NiFeO3 in R3 was studied in DFT-HSE06, where its electronic permittivity equals 9.72, its refractive index equals 3.12, its birefringence equals 0.146, its reflectance below the gap equals 0.264 and its electronic polarisability equals 8.60 Å³ per formula unit.
Within DFT-r2SCAN, GdY7O12 in I212121 (at 600 K) is found to have a lattice thermal conductivity (a) of 5.3 W/(m K), a lattice thermal conductivity (b) of 5.2 W/(m K) and a lattice thermal conductivity (c) of 5.2 W/(m K).
Sc2CF2 in R-3m (at 600 K) was studied in r²SCAN+rVV10, where its lattice thermal conductivity equals 9.5 W/(m K), its isotopically pure lattice thermal conductivity equals 9.5 W/(m K), its lattice thermal conductivity in 100 nm grains equals 7.5 W/(m K), its lattice thermal diffusivity equals 3.2 mm²/s, its isochoric heat capacity equals 3.01 MJ/(m³ K) and its heat capacity weighted anharmonic linewidth percent of frequency equals 3.4.
Al7Te10 in R32 was studied in r²SCAN and r²SCAN+rVV10, where its electronic permittivity equals 6.98, its ionic permittivity equals 2.42, its refractive index equals 2.64, its birefringence equals 0.074, its reflectance below the gap equals 0.203 and its electronic polarisability equals 86.9 Å³ per formula unit.
Bi4SnS7 in P-3m1 was studied in HSE06+SOC, where its undoped conductivity over relaxation time (300 K) equals 0.00026 ×10¹⁸ per Ω m s, its undoped conductivity over relaxation time (600 K) equals 0.083 ×10¹⁸ per Ω m s and its undoped conductivity over relaxation time (900 K) equals 0.61 ×10¹⁸ per Ω m s.
RbLiO in Pnma was studied in DFT-r2SCAN, where its mean phonon frequency (Rb) equals 81 cm-1, its mean phonon frequency (Li) equals 469 cm-1 and its mean phonon frequency (O) equals 290 cm-1.
LaTi(PO4)2 in C2 (at 600 K) was studied in r²SCAN+U, where its cubic forces at classical thermal displacements percent of harmonic equals 19, its four phonon percent of heat carrying phonons scattering equals 19 and its tunnelling percent of conductivity equals 31.
cubic Ca3N2 was studied in DFT-HSE06, where its electronic permittivity equals 5.00, its refractive index equals 2.24, its birefringence equals 0.000, its reflectance below the gap equals 0.146 and its electronic polarisability equals 12.6 Å³ per formula unit.